First-principles data

| crystal | symmetry | system | method | result |
|---|---|---|---|---|
| trigonal KHf2SbS6 | P-31m | temperature: 600, bands: hse06, doping: 21 | Boltzmann transport at a constant relaxation time (r2SCAN's bands fitted to HSE06's, with spin-orbit coupling) | n-type Seebeck coefficient S (CRTA, n = 10²¹ cm⁻³, T = 600 K) -166 uV/K; conductivity mass for n-type doping of 10²¹ cm⁻³ at 600 K 2.28 m0; Fermi surface complexity factor at an electron concentration of 10²¹ cm⁻³ and 600 K 1.9; peak thermoelectric power factor (PF) for electrons at 600 K with a constant relaxation time of 10 fs 34.1 μW/(cm K²); peak thermoelectric power factor (PF) for electrons along the most favorable axis at 600 K with a constant relaxation time of 10 fs 50.9 μW/(cm K²); n-type PF_best/PF_worst at 600 K and the optimal doping for the best axis 47.0 |
| rhombohedral CsScTe2 | R-3m | temperature: 600, bands: hse06, doping: 21 | Boltzmann transport at a constant relaxation time (r2SCAN's bands fitted to HSE06's, with spin-orbit coupling) | n-type Seebeck coefficient S (CRTA, n = 10²¹ cm⁻³, T = 600 K) -87 uV/K; conductivity mass for n-type doping of 10²¹ cm⁻³ at 600 K 0.67 m0; Fermi surface complexity factor at an electron concentration of 10²¹ cm⁻³ and 600 K 3.4; peak thermoelectric power factor (PF) for electrons at 600 K with a constant relaxation time of 10 fs 34.8 μW/(cm K²); peak thermoelectric power factor (PF) for electrons along the most favorable axis at 600 K with a constant relaxation time of 10 fs 45.2 μW/(cm K²); n-type PF_best/PF_worst at 600 K and the optimal doping for the best axis 3.8 |
| orthorhombic BaSr2PbTe4 | Pmmm | temperature: 600, bands: hse06, doping: 21 | Boltzmann transport at a constant relaxation time (r2SCAN's bands fitted to HSE06's, with spin-orbit coupling) | n-type Seebeck coefficient S (CRTA, n = 10²¹ cm⁻³, T = 600 K) -32 uV/K; conductivity mass for n-type doping of 10²¹ cm⁻³ at 600 K 0.35 m0; Fermi surface complexity factor at an electron concentration of 10²¹ cm⁻³ and 600 K 1.9; peak thermoelectric power factor (PF) for electrons at 600 K with a constant relaxation time of 10 fs 51.2 μW/(cm K²); peak thermoelectric power factor (PF) for electrons along the most favorable axis at 600 K with a constant relaxation time of 10 fs 149.0 μW/(cm K²); n-type PF_best/PF_worst at 600 K and the optimal doping for the best axis 103.9 |
| monoclinic TiS3 (titanium trisulfide) | P21/m | temperature: 600, bands: hse06, doping: 21 | Boltzmann transport at a constant relaxation time (r2SCAN's bands fitted to HSE06's, with spin-orbit coupling) | n-type Seebeck coefficient S (CRTA, n = 10²¹ cm⁻³, T = 600 K) -71 uV/K; conductivity mass for n-type doping of 10²¹ cm⁻³ at 600 K 1.11 m0; Fermi surface complexity factor at an electron concentration of 10²¹ cm⁻³ and 600 K 1.1; peak thermoelectric power factor (PF) for electrons at 600 K with a constant relaxation time of 10 fs 15.6 μW/(cm K²); peak thermoelectric power factor (PF) for electrons along the most favorable axis at 600 K with a constant relaxation time of 10 fs 40.5 μW/(cm K²); n-type PF_best/PF_worst at 600 K and the optimal doping for the best axis 44.7 |
| cubic K3SbSe3 | P213 | temperature: 600, bands: hse06, doping: 21 | Boltzmann transport at a constant relaxation time (r2SCAN's bands fitted to HSE06's, with spin-orbit coupling) | n-type Seebeck coefficient S (CRTA, n = 10²¹ cm⁻³, T = 600 K) -162 uV/K; conductivity mass for n-type doping of 10²¹ cm⁻³ at 600 K 5.42 m0; Fermi surface complexity factor at an electron concentration of 10²¹ cm⁻³ and 600 K 0.5; peak thermoelectric power factor (PF) for electrons at 600 K with a constant relaxation time of 10 fs 14.0 μW/(cm K²); peak thermoelectric power factor (PF) for electrons along the most favorable axis at 600 K with a constant relaxation time of 10 fs 14.0 μW/(cm K²); n-type PF_best/PF_worst at 600 K and the optimal doping for the best axis 1.0 |
| CaCl2-type platinum dioxide | - | temperature: 600, bands: hse06, doping: 21 | Boltzmann transport at a constant relaxation time (r2SCAN's bands fitted to HSE06's, with spin-orbit coupling) | n-type Seebeck coefficient S (CRTA, n = 10²¹ cm⁻³, T = 600 K) -209 uV/K; conductivity mass for n-type doping of 10²¹ cm⁻³ at 600 K 1.40 m0; Fermi surface complexity factor at an electron concentration of 10²¹ cm⁻³ and 600 K 7.1; peak thermoelectric power factor (PF) for electrons at 600 K with a constant relaxation time of 10 fs 87.8 μW/(cm K²); peak thermoelectric power factor (PF) for electrons along the most favorable axis at 600 K with a constant relaxation time of 10 fs 97.0 μW/(cm K²); n-type PF_best/PF_worst at 600 K and the optimal doping for the best axis 1.2 |
| cubic CoPTe | P213 | temperature: 600, bands: hse06, doping: 21 | Boltzmann transport at a constant relaxation time (r2SCAN's bands fitted to HSE06's, with spin-orbit coupling) | n-type Seebeck coefficient S (CRTA, n = 10²¹ cm⁻³, T = 600 K) -166 uV/K; conductivity mass for n-type doping of 10²¹ cm⁻³ at 600 K 1.52 m0; Fermi surface complexity factor at an electron concentration of 10²¹ cm⁻³ and 600 K 3.6; peak thermoelectric power factor (PF) for electrons at 600 K with a constant relaxation time of 10 fs 51.1 μW/(cm K²); peak thermoelectric power factor (PF) for electrons along the most favorable axis at 600 K with a constant relaxation time of 10 fs 51.1 μW/(cm K²); n-type PF_best/PF_worst at 600 K and the optimal doping for the best axis 1.0 |
| rhombohedral SbTeI (antimony telluroiodide) | R-3 | temperature: 600, bands: hse06, doping: 21 | Boltzmann transport at a constant relaxation time (r2SCAN's bands fitted to HSE06's, with spin-orbit coupling) | n-type Seebeck coefficient S (CRTA, n = 10²¹ cm⁻³, T = 600 K) -59 uV/K; conductivity mass for n-type doping of 10²¹ cm⁻³ at 600 K 1.71 m0; Fermi surface complexity factor at an electron concentration of 10²¹ cm⁻³ and 600 K 0.5; peak thermoelectric power factor (PF) for electrons at 600 K with a constant relaxation time of 10 fs 5.2 μW/(cm K²); peak thermoelectric power factor (PF) for electrons along the most favorable axis at 600 K with a constant relaxation time of 10 fs 10.5 μW/(cm K²); n-type PF_best/PF_worst at 600 K and the optimal doping for the best axis 4.6 |
| CoGeTe | Pbca | temperature: 600, doping: 21 | a constant relaxation time in r2SCAN with spin-orbit coupling | n-type Seebeck coefficient S (CRTA, n = 10²¹ cm⁻³, T = 600 K) -76 uV/K; Seebeck coefficient at 600 K and a hole concentration of 10²¹ cm⁻³ in the constant relaxation time approximation 100 uV/K |